First-principles data

| crystal | space group | functional | electron band mass [m0] |
|---|---|---|---|
| Cr₃SBr₄Cl₃ | P3m1 | r2SCAN+U+rVV10 | 1.70 |
| BaSrGdSbO₆ | P1̄ | r2SCAN | 0.50 |
| ordered Mg₀.₅Zn₀.₅SiP₂ | I4̄ | r2SCAN | 0.36 |
| Cs₂SrPaSe₄ | P2/m | r2SCAN+rVV10 | 3.70 |
| K2Bi(IO3)5 | Aem2 | r2SCAN | 1.90 |
| ordered Sr₀.₅Ca₂.₅Sb₂ | C2/m | r2SCAN+rVV10 | 0.63 |
| K2MnInCl6 | P-1 | r2SCAN+U+rVV10 | 1.20 |
| SrHF (strontium hydride fluoride) | P4/nmm | r2SCAN | 0.70 |
| Ta₂O₂(SO₄)₃ | Pna2₁ | r2SCAN | 5.70 |
| Er₂MoO₆ | C2/c | r2SCAN | 10.00 |
| Cs4RbKBi2 | P-6m2 | r2SCAN+rVV10 | 0.17 |